Calculated properties

HSE06 at r2SCAN's lattice predicts that an oxygen interstitial paired with an oxygen interstitial in ferroelectric orthorhombic HfO2 (C1-symmetric defect at the 3-fold O site, q = 0) has a shortest O–O bond length at the defect of 1.422 Å and an O–O interatomic distance ranked 2nd shortest at the defect of 1.425 Å.